Simulation summary

crystal; system; method; remark; Ga 2p XPS binding energy shift vs. the mean over Ga atoms in the defect-free film [eV]
InGaZnO4 in a low-density amorphous state at 5.24 g/cm³; "Ga atom (neighbours O at 1.82, 1.83 and 1.85 Å; H at 1.59 Å; nearest metal Zn at 2.86 Å; 1.59 Å from the defect) at an O vacancy with one H 2.5 Å away (charge -1; as H on metal; the missing O was bonded to 1 In and 2 Zn; the metals nearest to the vacant site are Zn at 1.2 Å, In at 1.9 Å, Zn at 2.8 Å, Ga at 3.1 Å and Ga at 3.4 Å)"; LAK ΔSCF on r2SCAN geometries; "not checked against measurements; a learned potential made the glass; metals trap two of the electrons, and in HSE06 such forms are almost never as stable as charge +1; without the cell's charged background, about 0.2 eV higher per unit of positive charge"; -0.27